rutile-type zirconia by PBE -> energy relative to the fluorite structure -22.06 meV/atom